Calculated properties

[HSE06 hybrid DFT] CaCdRuZn3 [R3m] (remark: doubtful: the cell and its end members may not have kept one structure): energy of mixing from Ca2RuZn3 and Cd2RuZn3 in the R-3m structure = -78.44 meV/atom